Crystal  Space group  System  Functional  Remark  Result  expt.
(11-20) RbY2TlS4 surface  P-6m2  6.0 Å film  r2SCAN+SOC  doubtful: it includes the strain energy of another functional's geometry  surface energy per unit area 0.73 J/m²  -
(100) CaSnO3 surface  Pnma  11.4 Å film  r2SCAN+rVV10  -  electron affinity (EA) 4.39 eV  -
rock-salt InAs  -  selenium-on-arsenic substitution (Se_As), 1 in 16  r2SCAN  doubtful  density of states within about 0.4 eV of the Fermi energy 0.498 states/eV per atom  -
(110) Ni3Sn2Sb surface  Cmcm  11.8 Å film  PBEsol  -  surface energy per unit area 1.38 J/m²  -
Ti2TlInSn2  Pm  -  PET-OMat-S (machine-learned potential)  doubtful: the cell and its end members may not have kept one structure  mixing energy relative to TiInSn and TiTlSn in the Cmcm structure 60.41 meV/atom  -
SiGeC2  Cm  -  r2SCAN  -  cell volume per atom 11.1 Å^3/atom  -
NbRh5  -  (100)-oriented slab, about 8 Å thick, with Ta for the outermost Nb  PBEsol  -  mean nearest-neighbour (NN) spacing 2.608 Å; z_max − z_min of the atomic positions 5.625 Å; minimum distance d_min from a substitution site to any atom in the rest of the slab 2.578 Å  -
(100) ScGeSe surface  P4/nmm  7.3 Å film  r2SCAN+rVV10  -  valence band maximum below the vacuum level 5.24 eV  -
Ba4SiGe  R-3m  -  PBEsol  -  c44 14.51 GPa; ν_VRH 0.299; longitudinal sound velocity v_l (polycrystalline) 2.882 km/s; transverse wave speed c_T in a polycrystalline solid 1.543 km/s; Debye temperature from elastic wave velocities 149.8 K  -
Zr3Nb5C4N4  P1  neutral zirconium vacancy (V_Zr) (next to 4 C and 2 N), 32-atom cell  PBEsol  -  density of states within about 0.4 eV of the Fermi energy 0.352 states/eV per atom  -
(100) V3W3Mo2 surface  Immm  7.7 Å film  mBEEF  -  work function φ 4.00 eV  -
(001) bct Sn surface  I4/mmm  11.8 Å film  r2SCAN  -  calculated bandgap energy 0.00 eV  bulk Sn (α, Fd-3m): band gap 0.0 eV (0 K)